Compound & Space group & Method & Result \\
\hline
C$_{20}$H$_{16}$N$_{4}$O$_{4}$ & P-1, no. 2 & r2SCAN+rVV10 & formation energy per atom -0.2 eV/atom \\
In2VCl5 & Imm2 & HSE06 & max abs(m) in V atomic spheres 1.66 μ_B \\
Na$_{2}$PbBr$_{4}$ & Cmmm, no. 65 & r2SCAN+rVV10 & elastic constant C$_{11}$ 27.7 GPa; elastic constant C$_{12}$ 6.3 GPa; elastic constant C$_{13}$ 13.3 GPa; elastic constant C$_{22}$ 33.2 GPa; elastic constant C$_{23}$ 8.1 GPa; elastic constant C$_{33}$ 33.3 GPa \\
Fr2KTaPo4 & I-42m & r2SCAN+rVV10 & formation energy per atom -0.7 eV/atom \\
LaCu$_{3}$Co$_{4}$O$_{12}$ & Im-3, no. 204 & HSE06 & computed electronic band gap 2.1 eV \\
YZnAsS & R-3m & r2SCAN & in-plane electron effective mass m*$_{ab}$ 0.11 m_0; effective mass of electrons along the crystallographic c axis 13 m_0 \\
InAl$_{4}$S$_{7}$ & Pmn2$_{1}$, no. 31 & r2SCAN & cell volume per atom 24 Å³/atom \\
Hf$_{2}$Ti$_{3}$Rh & R-3m, no. 166 & r2SCAN & shortest Ti–Rh bond length 2.58 Å; shortest Hf–Ti bond length 3.00 Å \\